{"compound": "NpPr₂O₆", "space_group": "Pnnm, no. 58", "method": "r²SCAN", "hole mass along the a-axis [mₑ]": 32}
{"compound": "AuSrSi₃", "space_group": "I4mm, no. 107", "method": "r²SCAN", "σ_abs/V for a small spherical nanoparticle in water at λ = 400–700 nm [μm²/μm³]": 10, "σ_abs/V for a small spherical nanoparticle in water at λ = 700–1350 nm [μm²/μm³]": 5.5}
{"compound": "AgHgNpCl6", "space_group": "P312", "method": "r2SCAN+rVV10 shifted to the HSE06 gap", "RI at 589 nm (polarization ⊥ c)": 2.47, "refractive index for 589 nm light polarised parallel to the c-axis": 2.74}
{"compound": "Al₄IrCeSi₂", "space_group": "P4/mmm, no. 123", "method": "r²SCAN", "elastic constant C11 [GPa]": 201, "elastic constant C12 [GPa]": 63.1, "elastic constant C13 [GPa]": 64.2, "elastic constant C33 [GPa]": 187, "elastic constant C44 [GPa]": 75.3, "elastic constant C66 [GPa]": 38.5}
{"compound": "BeCs₂O₂", "space_group": "C2/m, no. 12", "method": "r²SCAN", "effective hole mass along a direction 2° from the a axis [mₑ]": 4.0, "b-axis hole effective mass [mₑ]": 8.6, "effective hole mass along a direction tilted 2° from the normal to the a–b plane [mₑ]": 9.6}
{"compound": "Ag₃Cu₂Pd₃", "space_group": "Immm, no. 71", "method": "r²SCAN", "E_f [eV atom⁻¹]": -0.06}
{"compound": "Al₂Zn₉Ba", "space_group": "I4₁/amd, no. 141", "method": "r²SCAN", "interband imaginary permittivity ε″ at 0.5 eV": 111, "interband imaginary permittivity ε″ at 0.75 eV": 71, "interband imaginary permittivity ε″ at 1 eV": 60, "interband imaginary permittivity ε″ at 1.25 eV": 57, "interband imaginary permittivity ε″ at 1.5 eV": 53, "interband imaginary permittivity ε″ at 2 eV": 34}
{"compound": "HfPu₃K₄S₈", "space_group": "R3̄m, no. 166", "method": "r2SCAN+rVV10", "avg. Bader vol. (K) [Å^3]": 20.8, "avg. Bader vol. (Pu) [Å^3]": 21.1, "avg. Bader vol. (Hf) [Å^3]": 13.0, "avg. Bader vol. (S) [Å^3]": 31.4}
{"compound": "C6H9ClN2O6P2", "space_group": "P-1", "method": "r2SCAN+rVV10", "mean atoms-in-molecules (AIM) charge on C [e]": 0.15, "mean atoms-in-molecules (AIM) charge on H [e]": 0.40, "mean atoms-in-molecules (AIM) charge on P [e]": 3.66, "mean atoms-in-molecules (AIM) charge on O [e]": -1.51, "mean atoms-in-molecules (AIM) charge on N [e]": -1.32, "mean atoms-in-molecules (AIM) charge on Cl [e]": -0.12}
{"compound": "SrKAs", "space_group": "Pnma, no. 62", "method": "r2SCAN+rVV10", "distance to the convex hull [meV atom⁻¹]": 0.0, "cohesion energy [eV atom⁻¹]": 2.99, "ρ [g/cm³]": 3.35}
{"compound": "Au3SiBi", "space_group": "Pmn21", "method": "r²SCAN", "E_f [eV atom⁻¹]": 0.04}
{"compound": "Ho₄Na₅Si₄O₁₆F", "space_group": "I4̄, no. 82", "method": "r²SCAN", "mean atoms-in-molecules (AIM) charge on Na [e]": 0.89, "mean atoms-in-molecules (AIM) charge on Ho [e]": 2.25, "mean atoms-in-molecules (AIM) charge on Si [e]": 3.30, "mean atoms-in-molecules (AIM) charge on O [e]": -1.61, "mean atoms-in-molecules (AIM) charge on F [e]": -0.85}
{"compound": "Au₂SrSi", "space_group": "Cmcm, no. 63", "method": "r²SCAN", "nearest-neighbour Au–Si distance [Å]": 2.48, "nearest-neighbour Sr–Si distance [Å]": 3.20}
{"compound": "Au₂Fr₂S₃", "space_group": "C2/c, no. 15", "method": "r2SCAN+rVV10", "avg. Bader vol. (Fr) [Å^3]": 40.7, "avg. Bader vol. (Au) [Å^3]": 28.2, "avg. Bader vol. (S) [Å^3]": 27.6}
{"compound": "CoThNaH₆", "space_group": "F4̄3m, no. 216", "method": "r²SCAN", "net magnetization [Bohr magnetons per atom]": 0.00}
{"compound": "Al₂IrCo₂FeTi₂", "space_group": "P4̄m2, no. 115", "method": "r²SCAN", "nearest-neighbour Ti–Co distance [Å]": 2.51, "nearest-neighbour Ti–Fe distance [Å]": 2.51, "nearest-neighbour Co–Al distance [Å]": 2.53, "nearest-neighbour Fe–Al distance [Å]": 2.53, "nearest-neighbour Ir–Al distance [Å]": 2.57}